{"compound": "CaZnSbF", "space_group": "P4/nmm", "system": "holes in the valence band", "method": "HSE06 + spin-orbit coupling", "absolute Seebeck coefficient S(T = 900 K) at doping level N = 1e+18 cm⁻³ [μV K⁻¹]": 313, "absolute Seebeck coefficient S(T = 900 K) at doping level N = 1e+19 cm⁻³ [μV K⁻¹]": 487, "absolute Seebeck coefficient S(T = 900 K) at doping level N = 1e+20 cm⁻³ [μV K⁻¹]": 304, "absolute Seebeck coefficient S(T = 900 K) at doping level N = 1e+21 cm⁻³ [μV K⁻¹]": 119}